DFT results

Si(100)-(2×1) with two H atoms per dimer, one at each end, C atom (in C11H21O2; bonded to 3 H and C; one of 6 alike) of reacted 2,2,6,6-tetramethyl-3,5-heptanedione (enol) (turned into C11H21O2 (with H from the slab, on Si)), θ = 0.42 nm⁻²; HSE06 ΔSCF on r2SCAN+rVV10 geometries (remark: its lab check passed, but had no case like this; other products may be lower); carbon 1s ionisation energy referred to the adsorbate-free surface's vacuum level after calibration against a single measured line: 289.42 eV
H-covered Si0.5Ge0.5(001)-2×1, strained to the lattice of Si (−2.0%), reaction H* + H* → H2(g) (recombinative desorption) at the two atoms of one dimer (Si-H and Si-H), 2.36 nm² cell; transition-state theory on HSE06-D3(BJ)//r2SCAN+rVV10 (remark: r2SCAN+rVV10 missed its lab check on barriers; one random arrangement of the alloy); decadic logarithm of the kinetic constant for passing over the barrier, k in s⁻¹, at 400 °C: -5.8; decadic logarithm of the kinetic constant for passing over the barrier, k in s⁻¹, at 600 °C: -1.4; decadic logarithm of the kinetic constant for passing over the barrier, k in s⁻¹, at 800 °C: 1.4; decadic logarithm of the kinetic constant for passing over the barrier, k in s⁻¹, at 1000 °C: 3.3